DFT results

Within GGA-PBEsol, B19 TiPd (space group Pmma) is found to have a lowest q = 0 optical phonon frequency ν_opt (minus sign if imaginary) of 77.30 cm⁻¹.
Within GGA-PBEsol, CsKAsH (space group P3m1) is found to have a lowest q = 0 optical phonon frequency ν_opt (minus sign if imaginary) of 45.83 cm⁻¹.
Within GFN1-xTB (tight binding), tetragonal GeSi3 (space group I-42d, no. 122) (-1.5% uniaxial strain along [100]) is found to have a lowest q = 0 optical phonon frequency ν_opt (minus sign if imaginary) of 93.16 cm⁻¹.
tetragonal Cu5Ta (space group P4/mmm, no. 123) was studied in EAM (force field), where its lowest q = 0 optical phonon frequency ν_opt (minus sign if imaginary) equals 75.62 cm⁻¹.
Sn2Ge4SiC (space group Fmm2) was studied in SevenNet-0 (machine-learned potential) (remark: doubtful: it relaxed to a cell whose proportions differ from the given one's by over 8%), where its lowest q = 0 optical phonon frequency ν_opt (minus sign if imaginary) equals 59.40 cm⁻¹.
MgY2ZrN4 (space group I-42m) was studied in MACE-MPA-0 (machine-learned potential), where its lowest q = 0 optical phonon frequency ν_opt (minus sign if imaginary) equals 154.0 cm⁻¹.
trigonal Al2S3Y (space group P-3m1, no. 164) was studied in PET-OMat-S (machine-learned potential), where its lowest q = 0 optical phonon frequency ν_opt (minus sign if imaginary) equals 73.46 cm⁻¹.
Within r2SCAN meta-GGA, tetragonal CsKLi4Rb2Te4 (space group I4mm, no. 107) (-1.5% biaxial strain in the (001) plane) is found to have a lowest q = 0 optical phonon frequency ν_opt (minus sign if imaginary) of 53.31 cm⁻¹, an ε∞ (isotropic average) of 4.170, an isotropically averaged refractive index n(λ → ∞) of 2.042 and a refractive index difference ne − no of -0.066.
Within GGA-PBEsol, cubic CRu3Zr (space group Pm-3m, no. 221) is found to have a lowest q = 0 optical phonon frequency ν_opt (minus sign if imaginary) of 164.4 cm⁻¹, an electron-phonon coupling constant λ of 0.184 and an electron MFP at 300 K of 21.19 nm.
ZrFe4Au (space group F-43m) (-1% biaxial strain in the (001) plane) was studied in GGA-PBEsol, where its lowest q = 0 optical phonon frequency ν_opt (minus sign if imaginary) equals 123.7 cm⁻¹.
Within r2SCAN meta-GGA, orthorhombic CdSeTe3Zn3 (space group Amm2, no. 38) (-0.5% biaxial strain in the (010) plane) is found to have a lowest q = 0 optical phonon frequency ν_opt (minus sign if imaginary) of 39.40 cm⁻¹, an ε∞ (isotropic average) of 7.490 and an isotropically averaged refractive index n(λ → ∞) of 2.737.
GdHAt2 (space group P63/mmc) (on the lattice of LuHAt2) was studied in rVV10, where its lowest q = 0 optical phonon frequency ν_opt (minus sign if imaginary) equals 14.80 cm⁻¹.
Within r2SCAN meta-GGA, rhombohedral As2BrCa4I (space group R-3m, no. 166) (+1.5% shear strain between [11-20] and [1-100]) is found to have a lowest q = 0 optical phonon frequency ν_opt (minus sign if imaginary) of 41.95 cm⁻¹, an ε∞ (isotropic average) of 5.453 and an isotropically averaged refractive index n(λ → ∞) of 2.335.
trigonal KLiO2Zn (space group P3m1, no. 156) was studied in GGA-PBEsol, where its lowest q = 0 optical phonon frequency ν_opt (minus sign if imaginary) equals 117.2 cm⁻¹, its ε∞ (isotropic average) equals 3.701 and its isotropically averaged refractive index n(λ → ∞) equals 1.924.
Within r2SCAN meta-GGA, MgCd2Hg2Te5 (space group I-4m2) is found to have a lowest q = 0 optical phonon frequency ν_opt (minus sign if imaginary) of 17.78 cm⁻¹.
hexagonal Rh6VW (space group P-6m2, no. 187) was studied in GGA-PBEsol, where its lowest q = 0 optical phonon frequency ν_opt (minus sign if imaginary) equals 108.6 cm⁻¹, its ab-plane electron-phonon resistivity at 300 K equals 14.98 μΩ·cm, its phonon resistivity ρph parallel to c at T = 300 K equals 12.80 μΩ·cm, its electron-phonon coupling constant λ equals 0.306 and its electron MFP at 300 K equals 9.078 nm.
Within MACE-MPA-0+D3(BJ) (machine-learned potential), monoclinic Cu2GeO4 (space group C2/c, no. 15) (+1.2% uniaxial strain along [100]) is found to have a lowest q = 0 optical phonon frequency ν_opt (minus sign if imaginary) of 104.1 cm⁻¹.
monoclinic Se2Ti (space group P21/c, no. 14) was studied in GAM, where its lowest q = 0 optical phonon frequency ν_opt (minus sign if imaginary) equals 38.80 cm⁻¹.
Within GGA-PBEsol, Na2PdH6 (space group Fm-3m) is found to have a lowest q = 0 optical phonon frequency ν_opt (minus sign if imaginary) of 145.7 cm⁻¹, an ε∞ (isotropic average) of 3.636, an isotropically averaged refractive index n(λ → ∞) of 1.907 and a refractive index difference ne − no of 0.000.
Within r2SCAN meta-GGA, tetragonal PtWZr6 (space group I4/mmm, no. 139) (-2.4% uniaxial strain along [110]) is found to have a lowest q = 0 optical phonon frequency ν_opt (minus sign if imaginary) of 98.80 cm⁻¹.
Within GGA-PBEsol, orthorhombic Al2BaTe4 (space group Cccm, no. 66) is found to have a lowest q = 0 optical phonon frequency ν_opt (minus sign if imaginary) of 26.56 cm⁻¹, an ε∞ (isotropic average) of 7.330, a mean phonon thermal conductivity κph at a temperature of 300 K of 1.506 W/m-K, an average lattice thermal conductivity of the isotopically pure crystal at 300 K of 1.520 W/m-K and an isotropically averaged refractive index n(λ → ∞) of 2.707.
tetragonal MnPb2 (space group I4/mcm, no. 140) was studied in MACE-MPA-0 (machine-learned potential), where its lowest q = 0 optical phonon frequency ν_opt (minus sign if imaginary) equals 41.07 cm⁻¹.
Within r2SCAN meta-GGA, rhombohedral Cd4SSe2Te (space group R3m, no. 160) (+1% biaxial strain in the (10-10) plane) is found to have a lowest q = 0 optical phonon frequency ν_opt (minus sign if imaginary) of 24.58 cm⁻¹.
monoclinic Cd3STe4Zn2 (space group Cm, no. 8) (-3.6% biaxial strain in the (010) plane) was studied in r2SCAN meta-GGA, where its lowest q = 0 optical phonon frequency ν_opt (minus sign if imaginary) equals 30.04 cm⁻¹.